Simulation summary

According to r2SCAN, BaInZn (Pnma) (spin-orbit: if heavy) has an ω_log (r2SCAN, with any SOC correction) of 7.7 meV, a r2SCAN London penetration depth λL in the clean limit, including any SOC correction of 82 nm, a ξ0 (clean limit, r2SCAN + any SOC correction) of 90 nm, a relative spread of the superconducting gap over the Fermi surface (r2SCAN, with any SOC correction) of 27 %, a λ × mean-squared phonon energy from r2SCAN (SOC correction included, if any) of 70 meV² and a pair-breaking current density in the absence of defects of 16.8 MA/cm².

At the r2SCAN level, Y2MgNi2 (P4/mbm) (spin-orbit: if heavy) shows an ω_log (r2SCAN, with any SOC correction) of 13.3 meV, a r2SCAN London penetration depth λL in the clean limit, including any SOC correction of 67 nm, a ξ0 (clean limit, r2SCAN + any SOC correction) of 969 nm and an electron–phonon coupling constant times mean square phonon energy of 99 meV².

At the r2SCAN level, BaCa₆Mg₆ (R3m) (spin-orbit: if heavy) shows an ω_log (r2SCAN, with any SOC correction) of 11.8 meV, a λ × mean-squared phonon energy from r2SCAN (SOC correction included, if any) of 71 meV² and a pair-breaking current density in the absence of defects of 0.00 MA/cm².

According to r2SCAN, Ba₃GaZn (Amm2) (spin-orbit: if heavy) has an ω_log (r2SCAN, with any SOC correction) of 6.2 meV, a r2SCAN London penetration depth λL in the clean limit, including any SOC correction of 116 nm, a ξ0 (clean limit, r2SCAN + any SOC correction) of 1278 nm and a λ × mean-squared phonon energy from r2SCAN (SOC correction included, if any) of 33 meV².

According to r2SCAN, Al₂GeNi₅ (Cmmm) (spin-orbit: if heavy) has an ω_log (r2SCAN, with any SOC correction) of 18.0 meV, a λ × mean-squared phonon energy from r2SCAN (SOC correction included, if any) of 125 meV² and a pair-breaking current density in the absence of defects of 0.00 MA/cm².

At the r2SCAN level, YNi4In6 (P-6m2) (spin-orbit: if heavy) shows an ω_log (r2SCAN, with any SOC correction) of 10.8 meV, a r2SCAN London penetration depth λL in the clean limit, including any SOC correction of 53 nm, a ξ0 (clean limit, r2SCAN + any SOC correction) of 2525 nm and an electron–phonon coupling constant times mean square phonon energy of 74.4 meV².

According to r2SCAN, Ni₂Ti₃Zn₃ (R3̄m) (spin-orbit: if heavy) has an ω_log (r2SCAN, with any SOC correction) of 14.7 meV and a λ × mean-squared phonon energy from r2SCAN (SOC correction included, if any) of 113 meV².